Pd₃AgCa₈ (P422) was studied in HSE06 hybrid DFT, where its formation energy equals -0.47 eV/atom.

Within DFT (PBEsol), RbC (Immm) is found to have a formation energy of 0.34 eV/atom.